## VAs3O9 (Cc)
r²SCAN+U results
ΔEf: -1.6 eV/atom